Computed values

| Formula | Symmetry | Theory | Remark | Average high-frequency dielectric constant | Polarization-averaged long-wavelength refractive index |
|---|---|---|---|---|---|
| Ba2AlAsO6 | Fm-3m | DFT (PBEsol) | doubtful | 5.255 | 2.292 |